Computed values

Crystal	Symmetry	Functional	Result
monoclinic In2Ga2PAs3	No. 5	GGA-PBE	mean distance from As to its 4 nearest neighbours 2.579 Å
In2Ga3As2N3	C2	GGA-PBEsol	mean distance from As to its 4 nearest neighbours 2.461 Å; mean distance from N to its 4 nearest neighbours 2.090 Å